- amorphous InGaZnO4 quenched at 3 K/ps, In atom (bonded to 6 O; 2.77 Å from the defect) at interstitial H (charge +1; as a hydroxyl; nearest metals Ga at 2.3 Å, Ga at 2.7 Å, In at 2.8 Å, Zn at 2.9 Å and In at 3.0 Å): r2SCAN (remark: such values missed their lab check, which had only other elements; a learned potential made the glass; includes a lasting rearrangement of the glass) quadrupole coupling C_Q of ¹¹⁵In -192 MHz, field-gradient asymmetry η 0.83
- non-crystalline In–Ga–Zn oxide with [In]:[Ga]:[Zn] = 5:1:3, In atom (bonded to 5 O; 3.42 Å from the defect) at an O vacancy holding one H (charge +1; as H on metal; the missing O was bonded to 3 In and 1 Zn; nearest metals In at 2.0 Å, In at 2.4 Å, In at 2.5 Å, Zn at 2.9 Å and In at 3.4 Å): r2SCAN (remark: such values missed their lab check, which had only other elements; a learned potential made the glass; the structure isn't a minimum in HSE06) quadrupole coupling C_Q of ¹¹⁵In 229 MHz, field-gradient asymmetry η 0.80